HSE gives Ag2 Hg1 O4 Si1 (space group Pc) a calculated band gap of 1.08 eV.

GGA-PBE predicts that γ-Ag$_3$SI has a calculated band gap of 0.52 eV. When Ag3SI (β, Pm-3m) is measured, the optical gap is 1.11 eV (298 K, annealed, photoacoustic spectroscopy).

GGA-PBE gives Ruddlesden-Popper Sr$_3$Fe$_2$O$_6$ (space group I4/mmm) (+2.4% (110) biaxial strain) a calculated band gap of 0.00 eV.

GGA-PBE predicts that Ge2 Pt5 Ru1 Si1 (space group Pm) has a calculated band gap of 0.00 eV.